Compound  Space group  Theory  Result
B4TeSe3S4  P1  HSE06+D3  volumetric mass density 2.898 g/cm^3; average nearest-neighbor distance 1.865 angstrom; a 6.071 angstrom; unit-cell edge length b 6.911 angstrom; length of lattice vector c 8.461 angstrom; ⟨dNN⟩ for Se 1.915 angstrom
V2Ga3  P-1  DFT-r2SCAN  volumetric mass density 7.228 g/cm^3; average nearest-neighbor distance 2.604 angstrom; mean separation ⟨d⟩ between gallium and its 12 closest neighbors 2.753 angstrom
CuAgCdSiS2Te2  C2  DFT-HSE06  volumetric mass density 5.203 g/cm^3; average nearest-neighbor distance 2.386 angstrom; mean separation ⟨d⟩ between copper and its 4 closest neighbors 2.475 angstrom; mean separation ⟨d⟩ between silver and its 4 closest neighbors 2.674 angstrom
In3Au  Fm-3m  DFT-r2SCAN  volumetric mass density 9.518 g/cm^3; average nearest-neighbor distance 3.130 angstrom; a 7.229 angstrom; mean separation ⟨d⟩ between gold and its 8 closest neighbors 3.130 angstrom; mean separation ⟨d⟩ between indium and its 8 closest neighbors 3.130 angstrom